DFT (r2SCAN) predicts that LiThPt2Ga2 (No. 164) has a n(Th 6d) per atom summed over filled states of 2.6, a centroid of the occupied Th 6d PDOS (EF = 0) of -2.90 eV, a n(Th 5f) per atom summed over filled states of 0.5, a centroid of the occupied Th 5f PDOS (EF = 0) of -2.13 eV, a n(Pt 5d) per atom summed over filled states of 8.9 and a centroid of the occupied Pt 5d PDOS (EF = 0) of -3.84 eV.
DFT (r2SCAN) predicts that In2Ga4Bi (No. 10) has a n(Ga 4p) per atom summed over filled states of 1.8, a centroid of the occupied Ga 4p PDOS (EF = 0) of -4.06 eV, a n(Bi 6s) per atom summed over filled states of 1.8, a centroid of the occupied Bi 6s PDOS (EF = 0) of -10.75 eV, a n(Bi 6p) per atom summed over filled states of 3.0 and a centroid of the occupied Bi 6p PDOS (EF = 0) of -2.85 eV.
DFT (r2SCAN) gives Ca4Al6O12S (I-43m) a n(Al 3p) per atom summed over filled states of 0.7, a normalized first moment of the occupied Al 3p projected density of states about the VBM of -3.20 eV, a n(O 2p) per atom summed over filled states of 5.3, a normalized first moment of the occupied O 2p projected density of states about the VBM of -2.28 eV, a n(S 3p) per atom summed over filled states of 5.4 and a normalized first moment of the occupied S 3p projected density of states about the VBM of -0.02 eV.
r2SCAN+U predicts that Mn3NbO8 (No. 9) has a n(Mn 3d) per atom summed over filled states of 4.8, a normalized first moment of the occupied Mn 3d projected density of states about the VBM of -4.49 eV, a n(Nb 4d) per atom summed over filled states of 2.5, a normalized first moment of the occupied Nb 4d projected density of states about the VBM of -4.91 eV, a n(O 2p) per atom summed over filled states of 4.9 and a normalized first moment of the occupied O 2p projected density of states about the VBM of -3.78 eV.
DFT (r2SCAN) predicts that BaNi2P4 (No. 70) has a n(Ba 5p) per atom summed over filled states of 6.0, a centroid of the occupied Ba 5p PDOS (EF = 0) of -13.09 eV, a n(Ni 3d) per atom summed over filled states of 8.9, a centroid of the occupied Ni 3d PDOS (EF = 0) of -2.31 eV, a n(P 3p) per atom summed over filled states of 3.7 and a centroid of the occupied P 3p PDOS (EF = 0) of -4.43 eV.
DFT (r2SCAN) predicts that Zr2NiGe (No. 11) has a n(Zr 4d) per atom summed over filled states of 3.0, a centroid of the occupied Zr 4d PDOS (EF = 0) of -1.88 eV, a n(Ni 3d) per atom summed over filled states of 8.7, a centroid of the occupied Ni 3d PDOS (EF = 0) of -2.31 eV, a n(Ge 4s) per atom summed over filled states of 1.4 and a centroid of the occupied Ge 4s PDOS (EF = 0) of -9.02 eV.
DFT (r2SCAN) predicts that CeCrOSe2 (C2/m) has a n(Ce 5d) per atom summed over filled states of 1.4, a centroid of the occupied Ce 5d PDOS (EF = 0) of -4.24 eV, a n(Ce 4f) per atom summed over filled states of 1.2, a centroid of the occupied Ce 4f PDOS (EF = 0) of -0.50 eV, a n(Cr 3d) per atom summed over filled states of 4.5 and a centroid of the occupied Cr 3d PDOS (EF = 0) of -2.72 eV.
DFT (r2SCAN) gives LuOs2Al10 (No. 63) a n(Al 3p) per atom summed over filled states of 2.1 and a centroid of the occupied Al 3p PDOS (EF = 0) of -4.13 eV.
r2SCAN+rVV10 predicts that C16H13BrO (No. 2) has a n(Br 4p) per atom summed over filled states of 5.0 and a normalized first moment of the occupied Br 4p projected density of states about the VBM of -2.37 eV.
DFT (r2SCAN) predicts that Ni2MnIn (No. 139) has a n(Ni 3d) per atom summed over filled states of 8.9, a centroid of the occupied Ni 3d PDOS (EF = 0) of -2.19 eV, a n(Mn 3d) per atom summed over filled states of 5.6, a centroid of the occupied Mn 3d PDOS (EF = 0) of -3.06 eV, a n(In 5s) per atom summed over filled states of 1.3 and a centroid of the occupied In 5s PDOS (EF = 0) of -6.94 eV.
r2SCAN+rVV10 predicts that C8H24AuIP2 (No. 63) has a n(I 5p) per atom summed over filled states of 5.7 and a normalized first moment of the occupied I 5p projected density of states about the VBM of -0.11 eV.
DFT (r2SCAN) predicts that Ba2AlGe (No. 38) has a n(Ge 4p) per atom summed over filled states of 3.8 and a centroid of the occupied Ge 4p PDOS (EF = 0) of -1.71 eV.